DFT results

Task: estimate the GGA-PBEsol result for LuGa3SiGe3O14 in C2/m (remark: doubtful: the cell and its end members may not have kept one structure).
Answer: alloy formation enthalpy from the R-3m parent compounds Lu4SiGe3O14 and Ga4SiGe3O14 -0.156 meV per atom

Task: estimate the WC result for Lu2Ga2SiGe3O14 in C2/m (remark: doubtful: it includes the strain energy of another functional's geometry).
Answer: alloy formation enthalpy from the R-3m parent compounds Lu4SiGe3O14 and Ga4SiGe3O14 0.843 meV per atom